Calculated properties

Within GGA-PBEsol, cubic NbCoSn (110) [F-43m, no. 216] (8.3 Å film) is found to have a mean NN distance of 2.433 Å, a z$_{max}$ − z$_{min}$ of the slab's atomic positions of 6.694 Å and a min. internuclear distance of 2.338 Å.
The (001) surface of IrPt2 [Immm] (8.3 Å film) was studied in GGA-PBE, where its mean NN distance equals 2.687 Å, its z$_{max}$ − z$_{min}$ of the slab's atomic positions equals 6.715 Å and its min. internuclear distance equals 2.683 Å.
tetragonal ordered SrZr$_{0.5}$Ti$_{0.5}$O$_3$ (100) [I4/m, no. 87] (11.2 Å film) was studied in GGA-PBEsol, where its mean NN distance equals 2.040 Å, its z$_{max}$ − z$_{min}$ of the slab's atomic positions equals 10.38 Å and its min. internuclear distance equals 1.760 Å.
Within r2SCAN+D3(BJ), a 2D form of rhombohedral HfZr$_2$Se$_6$ [R-3, no. 148] (2 layers) is found to have a mean NN distance of 2.674 Å, a thickness between the outermost atoms of 9.333 Å and an average spacing between adjacent layers of 6.205 Å.
Within GGA-PBEsol, bcc gold (111) (17.8 Å film) is found to have a mean NN distance of 2.747 Å, a z$_{max}$ − z$_{min}$ of the slab's atomic positions of 16.36 Å and a min. internuclear distance of 2.678 Å.
A film with its surfaces parallel to the (11-20) planes of ordered In$_{0.5}$Ga$_{0.5}$N (about 8 Å thick (on the ordered crystal's own axes), with Sc for the outermost In) was studied in GGA-PBEsol, where its mean NN distance equals 1.956 Å, its thickness between the outermost atoms equals 6.879 Å and its substituent–host NN distance in the slab equals 1.993 Å.
Within GGA-PBE, trigonal ordered MgSe$_{0.25}$Te$_{0.75}$ (11-20) [P3m1, no. 156] (11.3 Å film) is found to have a mean NN distance of 2.689 Å, a z$_{max}$ − z$_{min}$ of the slab's atomic positions of 9.623 Å and a min. internuclear distance of 2.495 Å.
Within GGA-PBE, monoclinic WTiO$_4$ (001) [P2$_1$/c, no. 14] (5.0 Å film) is found to have a mean NN distance of 1.879 Å, a z$_{max}$ − z$_{min}$ of the slab's atomic positions of 4.414 Å and a min. internuclear distance of 1.767 Å.
The (10-10) surface of wurtzite InN [P63mc] (9.2 Å film) was studied in GGA-PBEsol, where its mean NN distance equals 2.094 Å, its z$_{max}$ − z$_{min}$ of the slab's atomic positions equals 7.187 Å and its min. internuclear distance equals 2.041 Å.
Within GGA-PBE, a film with its surfaces parallel to the (010) planes of NiCu$_2$ (about 7 Å thick, with Al for the outermost Cu) is found to have a mean NN distance of 2.387 Å, a thickness between the outermost atoms of 5.417 Å and a substituent–host NN distance in the slab of 2.360 Å.
rocksalt silver monobromide (001) [Fm-3m, no. 225] (14.6 Å film) was studied in GGA-PBE, where its mean NN distance equals 2.884 Å, its z$_{max}$ − z$_{min}$ of the slab's atomic positions equals 11.84 Å and its min. internuclear distance equals 2.832 Å.
Within GGA-PBEsol, tetragonal WMo$_2$ (110) [I4/mmm, no. 139] (11.1 Å film) is found to have a mean NN distance of 2.649 Å, a z$_{max}$ − z$_{min}$ of the slab's atomic positions of 8.709 Å and a min. internuclear distance of 2.621 Å.
Within GGA-PBE, the (11-20) surface of SrZn2Sb2 [P-3m1] (4.6 Å film) is found to have a mean NN distance of 2.794 Å, a z$_{max}$ − z$_{min}$ of the slab's atomic positions of 2.755 Å and a min. internuclear distance of 2.665 Å.
A film with its surfaces parallel to the (110) planes of ordered Hg$_{0.5}$Mg$_{0.5}$S (about 11 Å thick ({100} on the underlying cubic axes), with Pb for the outermost Hg) was studied in GGA-PBEsol, where its mean NN distance equals 2.599 Å, its thickness between the outermost atoms equals 9.309 Å and its substituent–host NN distance in the slab equals 2.747 Å.
Within r²SCAN, orthorhombic HfSnS$_4$ (110) [Imma, no. 74] (5.2 Å film) is found to have a mean NN distance of 2.390 Å, a z$_{max}$ − z$_{min}$ of the slab's atomic positions of 3.545 Å and a min. internuclear distance of 2.359 Å.
Within GGA-PBEsol, orthorhombic YSc$_3$InN$_5$ (010) [Imm2, no. 44] (4.6 Å film) is found to have a mean NN distance of 2.183 Å, a z$_{max}$ − z$_{min}$ of the slab's atomic positions of 2.684 Å and a min. internuclear distance of 2.103 Å.
A 2D form of hexagonal ZrS$_2$ (zirconium disulphide) [P6$_3$mc, no. 186] (3 layers) was studied in PBE+D3(BJ), where its mean NN distance equals 2.559 Å, its thickness between the outermost atoms equals 14.54 Å and its average spacing between adjacent layers equals 5.809 Å.
Within GGA-PBEsol, the (110) surface of zinc-blende CdTe [F-43m] (6.9 Å film) is found to have a mean NN distance of 2.775 Å, a z$_{max}$ − z$_{min}$ of the slab's atomic positions of 4.981 Å and a min. internuclear distance of 2.764 Å.
Within r²SCAN, monoclinic ordered Ga$_{0.2}$Al$_{0.8}$As (010) [Cm, no. 8] (4.0 Å film) is found to have a mean NN distance of 2.384 Å, a z$_{max}$ − z$_{min}$ of the slab's atomic positions of 2.471 Å and a min. internuclear distance of 2.381 Å.
Within DFT-LDA, orthorhombic ordered TaAs$_{0.5}$P$_{0.5}$ (010) [Imm2, no. 44] (10.1 Å film) is found to have a mean NN distance of 2.495 Å, a z$_{max}$ − z$_{min}$ of the slab's atomic positions of 8.760 Å and a min. internuclear distance of 2.441 Å.
cubic MoGe (001) [P2$_1$3, no. 198] (5.0 Å film) was studied in GGA-PBE, where its mean NN distance equals 2.497 Å, its z$_{max}$ − z$_{min}$ of the slab's atomic positions equals 3.157 Å and its min. internuclear distance equals 2.423 Å.
rhombohedral NaSn$_2$As$_2$ (11-20) [R-3m, no. 166] (4.1 Å film) was studied in GGA-PBE, where its mean NN distance equals 2.662 Å, its z$_{max}$ − z$_{min}$ of the slab's atomic positions equals 2.343 Å and its min. internuclear distance equals 2.587 Å.
The (110) surface of CrFeNiCu [P4mm] (6.9 Å film) was studied in GGA-PBEsol, where its mean NN distance equals 2.371 Å, its z$_{max}$ − z$_{min}$ of the slab's atomic positions equals 5.217 Å and its min. internuclear distance equals 2.243 Å.
hexagonal TaNb$_5$N$_6$ (10-10) [P-62m, no. 189] (4.4 Å film) was studied in GGA-PBE, where its mean NN distance equals 2.117 Å, its z$_{max}$ − z$_{min}$ of the slab's atomic positions equals 2.797 Å and its min. internuclear distance equals 2.075 Å.